SrLa5Mg4 (P4/mmm, no. 123)
functional: r²SCAN
electrons per atom (filled shells, La 5d): 2.7
band centre from the Fermi level (filled shells, La 5d): -1.00 eV
electrons per atom (filled shells, La 4f): 0.1
band centre from the Fermi level (filled shells, La 4f): -0.60 eV

C8H16LiNO (P-1, no. 2)
functional: r²SCAN+rVV10
hole mass (at 3° from the normal to the bc plane): 2.5 m_e
hole mass (at 11° from [011]): 8.1 m_e
hole mass (at 15° from [01−1]): 46 m_e

ScZnIn2 (Cmcm)
functional: r²SCAN
colour CIELAB (L*): 84
colour CIELAB (a*): -2
colour CIELAB (b*): 8
colour CIELAB (C*): 8

Co5Al (C2/m, no. 12)
functional: r²SCAN
electrons per atom (filled shells, Co 3d): 7.7
band centre from the Fermi level (filled shells, Co 3d): -3.07 eV
electrons per atom (filled shells, Al 3p): 2.7
band centre from the Fermi level (filled shells, Al 3p): -4.40 eV

CsSnS3 (P-1)
functional: r²SCAN+rVV10
mean Bader basin volume (Cs): 38.2 Å³
mean Bader basin volume (Sn): 16.7 Å³
mean Bader basin volume (S): 32.0 Å³

Zr5Ru (P4/mmm, no. 123)
functional: r²SCAN
electrons per atom (filled shells, Zr 4d): 3.1
band centre from the Fermi level (filled shells, Zr 4d): -1.53 eV
electrons per atom (filled shells, Ru 4d): 7.4
band centre from the Fermi level (filled shells, Ru 4d): -2.61 eV

Rb2KMnH6 (Fm-3m, no. 225)
functional: r²SCAN
volume: 15.6 Å³/atom

AuZn6Ga12 (R-3)
functional: r²SCAN
states at the Fermi level per eV per atom of its element (Au 5d): 0.064
states at the Fermi level per eV per atom of its element (Zn 3d): 0.012
states at the Fermi level per eV per atom of its element (Ga 4s): 0.076
states at the Fermi level per eV per atom of its element (Ga 4p): 0.27